## Ta5N6 [P63/mcm], F trapped at a vacancy of N, F next to 4 Ta and 4 N
RPBE on rescaled r2SCAN geometries results
remark: not checked against measurements; the real crystal is probably full of vacancies, unlike this ideal one
binding energy Eb between the vacancy and the F interstitial (zero-point vibrations omitted, positive if binding is favourable): 2.69 eV
trapping energy of interstitial fluorine at the vacancy (positive if trapping is favourable, including r2SCAN zero-point energy): 2.71 eV

## monoclinic HfO2 [P21/c], Sn on Hf's site next to interstitial O, charge -1, spin 1/2, about C1 symmetry, nucleus: Hf with 7 O at 2.04 to 2.25 Å, 3.19 Å from the atom with the most spin
PBEsol on HSE06 geometries results
remark: this charge is never the stable one
site spin magnetisation (Voronoi-cell integration): -0.003 electrons